Calculated properties

We ran PBEsol on trigonal AuInO2 [P3m1] and found that its density is 8.647 g/cc, its mean nearest-neighbor separation is 2.148 Å, its lattice parameter a is 3.642 Å, its lattice parameter c is 5.747 Å and its ⟨d_NN⟩ (O site, 4-fold coordination) is 2.217 Å.